wurtzite GaN (space group P63mc), Ga on N's site, charge +1, spin 3/2, about C3v symmetry, nucleus: Ga with 4 Ga at 2.33 to 2.34 Å, part of the defect and with the most spin / DFT-HSE06 (remark: the isotropic part lacks core polarization) / Fermi contact term for ⁶⁹Ga: -127 MHz / b(⁶⁹Ga) (axial hf term, A∥ = a + 2b): 0.13 MHz